Cs2LiRhCl6 (P-3m1), neutral O at an interstitial site, pure-element reservoirs, 30-atom supercell / SevenNet-0 (machine-learned potential) / ΔE_f: 0.85 eV
Y6VO12 (R-3), neutral Y vacancy, 38-atom cell, from the pure elements / HSE06 hybrid DFT (remark: doubtful: it includes the strain energy of another functional's geometry) / ΔE_f: 12.58 eV
Y2RuCoSi2 (P-4m2), neutral H interstitial, 24-atom cell, from the pure elements / GGA-PBEsol / ΔE_f: -0.73 eV
GaAl2N2As (P1), neutral Cu interstitial, 24-atom cell, from the pure elements / optB86b-vdW (remark: doubtful: it includes the strain energy of another functional's geometry) / ΔE_f: 2.38 eV